DFT results

crystal  symmetry  case  functional  calculated band gap Eg [eV]
calcium gold silicide (CaAu2Si2)  I4/mmm  (100)-oriented surface, d_slab = 8.6 Å  HSE12+SOC  0.0
RuB (ruthenium monoboride)  -  (10-10) slab, roughly 12 Å in thickness, outermost B sites occupied by P  HSEsol  0.0